First-principles data

CCCC(CF<sub>2</sub>)O adsorbed on Al-terminated theta-CuAl<sub>2</sub>(001)
functional: rev-vdW-DF2
minimum adsorbate–surface C–Al distance: 2.09 Å
minimum adsorbate–surface O–Al distance: 1.83 Å
maximum C-C bond length within the adsorbate: 1.48 Å
adsorbate C–O bond length: 1.33 Å
adsorbate C–F bond length: 1.38 Å